Computed values

Task: estimate the transition-state theory on HSE06-D3(BJ)//r2SCAN+rVV10 with a CCSD(T) cluster correction result for the etch step (*O)SiF3 + HCl(g) → *OH + SiClF3(g) (HCl breaking the last Si-O back bond; once the site has reacted with 2 HF) on amorphous SiO2 with 1.4 free OH per nm² (at the Si that starts bonded to F at 1.56, F at 1.57, F at 1.58 and O at 1.59 Å, whose 1.59 Å bond breaks, 1.45 nm² cell) (remark: r2SCAN+rVV10 missed its lab check on barriers; one patch of a glass that a learned potential made; one site of one small amorphous model; the surface is metastable, as it has a lower form).
Answer: decadic logarithm of the barrier-crossing frequency per vacant site in s⁻¹ from the gas at 1 Torr and 25 °C -18.4, decadic logarithm of the barrier-crossing frequency per vacant site in s⁻¹ from the gas at 1 Torr and 250 °C -9.7, decadic logarithm of the barrier-crossing frequency per vacant site in s⁻¹ from the gas at 1 Torr and 600 °C -5.0, log10 of the rate constant in s⁻¹ for passage from the adsorbed state through the TS at 25 °C -14.1, log10 of the rate constant in s⁻¹ for passage from the adsorbed state through the TS at 250 °C -3.1 and log10 of the rate constant in s⁻¹ for passage from the adsorbed state through the TS at 600 °C 2.8